DFT results

PBEsol+D3 gives Cd6S2Se3Te in Pm (-0.8% uniaxial strain along [001]) a CBM effective mass of 0.07 mₑ. vdW-DF-cx gives ZrPtS3Se in Pm a CBM effective mass of 0.45 mₑ.